compound; symmetry; case; method; remark; result; lab value
Hg2Cd3S2Te3; Imm2, orthorhombic; -; Stillinger-Weber (force field); -; bulk modulus B 48 GPa; -
NbTi2CN2; Amm2, orthorhombic; -; SevenNet-0 (machine-learned potential); -; lowest zone-center optical phonon frequency (negative if imaginary) 78.23 cm^-1; -
In4AlP4As; I-4m2, tetragonal; -; HSE06 hybrid DFT; -; effective mass of electrons 0.10 mₑ; -
Be4Se3O; P-43m, cubic; +2% uniaxial strain along [110]; SOGGA11-X; -; calculated energy band gap 4.32 eV; -
LaMgAuAg; R3m; -; LAK; -; V/N 25.1 A^3/atom; -
Mo2IrNi; Cmmm, orthorhombic; -; MACE-MPA-0 (machine-learned potential); without LO-TO splitting; maximum zone-center phonon frequency (no LO-TO splitting) 193 cm^-1; -
BeZn3Se4; I-42m; -; SCAN0; -; V/N 20.9 A^3/atom; -
Nb3W3AlSn; R3; -; HSE06 hybrid DFT; without LO-TO splitting; maximum zone-center phonon frequency (no LO-TO splitting) 307 cm^-1; -
tetragonal BaO2; I4/mmm; -; r2SCAN+D3(BJ)-ATM; -; ε(0) 13.6; static permittivity = 10.7 (C11, at 2 MHz)
ZrTaAlC; P-6m2, hexagonal; -; HSEsol; -; density of states within about 0.2 eV of the Fermi energy 0.296 states/eV per atom; -
Si4CGe3; Amm2; at 12 GPa; SevenNet-0 (machine-learned potential); doubtful: it relaxed to a cell whose proportions differ from the given one's by over 8%; V/N 16.5 A^3/atom; -
LaCu4Ga; Cmmm, orthorhombic; -; DFT (PBEsol); without LO-TO splitting; maximum zone-center phonon frequency (no LO-TO splitting) 236 cm^-1; -
zinc-blende BP; -; -1.2% uniaxial strain along [001]; r2SCAN meta-GGA; -; "energy relative to the unstrained structure 1.841 meV/atom; σ (uniaxial, tension positive) -4.064 GPa"; -
RuAl7; Cmmm, orthorhombic; -; PET-OMAD-S (machine-learned potential); -; bulk modulus B 109 GPa; -
rock-salt PbSe; -; +0.5% biaxial strain in the (110) plane; r2SCAN+rVV10; -; calculated smallest valence-to-conduction band gap at the same k-point 0.582 eV; unstrained PbSe (rocksalt, Fm-3m): smallest direct gap = 0.29 eV (300 K)
MgHgS2; P3m1, trigonal; -; HSE06 hybrid DFT; -; "a 4.114 Å; c-axis length 13.28 Å; density ρ 4.931 g/cc; nearest-neighbor distance averaged over all atoms 2.493 Å"; -